First-principles data

Q: What does DFT (PBE) give for ordered W₀.₅Mo₀.₅O₃ (space group P4/mmm, No. 123) (at 7.5 GPa) (remark: doubtful)?
A: The mean density of states in a window of roughly ±0.2 eV centred on EF is 0.074 states/eV per atom.

Task: estimate the r²SCAN+rVV10 result for Ba₂PbZrO₆ (space group P4/mmm, No. 123) (remark: doubtful: it includes the strain energy of another functional's geometry).
Answer: formation energy from the elements -2.89 eV atom⁻¹

Task: estimate the LAK result for Pb₂Zn₃S₄Se (space group Imm2, No. 44).
Answer: calculated band gap 0.86 eV

Q: What does SevenNet-l3i5+D3(BJ) (machine-learned potential) give for PbTiO₃ (space group R3m, No. 160)?
A: The energy per atom referenced to the Pm3̄m structure is -12.90 meV/atom.

Q: What does DFT (r2SCAN) give for ordered Ga₀.₂₅Sc₀.₅Al₀.₂₅N (space group P2/m, No. 10)?
A: The GH is 139.2 GPa, the aggregate Young's modulus Y (VRH) is 348.1 GPa, the ν_VRH is 0.250, the polycrystalline longitudinal sound velocity is 9.176 km/s and the polycrystalline transverse sound velocity is 5.297 km/s.

Task: estimate the DFT (PBEsol) result for Mg₃SeTe₂ (space group Imm2, No. 44) (+3% uniaxial strain along [100]).
Answer: d_max from Mg to its first coordination shell 2.793 Å and mean strain normal to the load axis -1.119 %

Task: estimate the DFT (PBE) result for ordered Sc₀.₅In₀.₅N (space group R3̄m, No. 166) (+3% uniaxial strain along [0001], other dimensions held).
Answer: lowest zone-center optical phonon frequency (negative if imaginary) 105.3 cm⁻¹, orientationally averaged electronic relative permittivity εr,∞ 9.533 and static refractive index n(0) averaged over directions 3.087

Q: What does vdW-DF-cx give for ordered InSe₀.₅S₀.₅ (space group P6̄m2, No. 187) (+3% biaxial strain in the (0001) plane)?
A: The elastic strain energy is 11.55 meV/atom and the average in-plane stress (σxx + σyy)/2 (tensile > 0) is 1.996 GPa.

Q: What does PET-MAD-S 1.6 (machine-learned potential) give for AlBN₂ (space group Cm, No. 8) (-0.8% biaxial strain in the (100) plane)?
A: The elastic strain energy is 2.253 meV/atom and the average in-plane stress (σxx + σyy)/2 (tensile > 0) is -5.108 GPa.

Task: estimate the GFN1-xTB (tight binding) result for PbSi₃C₂Ge₂ (space group P3m1, No. 156) (at 4 GPa).
Answer: volume 16.3 A^3/atom

Task: estimate the DFT (r2SCAN) result for CoNi₂Si₆ (space group I4/mmm, No. 139) (-0.5% biaxial strain in the (110) plane).
Answer: mean density of states in a window of roughly ±0.2 eV centred on EF 0.138 states/eV per atom

Task: estimate the DFT (r2SCAN) result for MnFeNi₆ (space group Fm3̄m, No. 225) (remark: doubtful: it includes the strain energy of another functional's geometry).
Answer: formation energy from the elements -0.17 eV atom⁻¹

Task: estimate the DFT-LDA result for W3MoS5Se3 (space group Pm) (at 4 GPa).
Answer: hole conductivity effective mass (directional harmonic mean) 0.684 m_0

Q: What does DFT-LDA give for SrCaZr2O6 (space group P4/mmm)?
A: The formation energy from the elements is -3.52 eV atom⁻¹.

Task: estimate the DFT (PBEsol) result for ordered HfSn₀.₅Ge₀.₅O₄ (space group Cmm2, No. 35).
Answer: polycrystalline transverse sound velocity 3.604 km/s and Debye characteristic temperature from elastic data 529.2 K

Q: What does PBE+D3(BJ) give for ordered In₀.₅Ga₀.₅S₀.₇₅Se₀.₂₅ (space group Pm, No. 6)?
A: The conduction-band effective mass is 0.48 m_0.